We ran DFT (r2SCAN) on In5Te6 (C2/m) and found that its lattice parameter a is 7.486 Å, its cell parameter along the b axis is 12.94 Å, its c is 7.506 Å, its volumetric mass density is 6.495 g/cc, its avg. NN distance r_NN is 3.009 Å and its β (conventional cell) is 109.6 °.

When cubic barium disilicide (BaSi₂) (#212) (ε_biax = +1.2% in the (001) plane) is calculated with DFT (r2SCAN), the elastic strain energy is 2.187 meV/atom and the mean in-plane stress (negative in compression) is 1.190 GPa.

When orthorhombic Ag₂AsF₅O (#44) is calculated with SevenNet-l3i5 (machine-learned potential), the volume per atom is 18 Å3/atom.

When rhombohedral BiF₆In (#148) is calculated with sX-LDA (remark: doubtful: it relaxed to a cell whose proportions differ from the given one's by over 8%), the volume per atom is 18 Å3/atom.